Computed values

HSE06 predicts that the neutral gallium vacancy in TaRh2Ga (P4/mmm) (32-atom supercell) has a density of states within about 0.4 eV of the Fermi energy of 0.457 states/eV per atom.